Calculated properties

HfCr₃C₂N₂ (C2/m, #12) / LDA / computed VBM–CBM gap 0.00 eV
NbPtAg₃Pd (P1, #1) / SevenNet-0 (machine-learned potential) / volume 16.9 A^3/atom
ZrTaTi₂V₂Ru₂ (P-4m2, #115) / MS-PBEl / magnetic moment per atom 0.00 μB per atom
ordered Cs₀.₅K₁.₅S (P-4m2, #115), fixed CsRb₃S₂ cell / optB88-vdW / conduction-band effective mass 0.35 m_0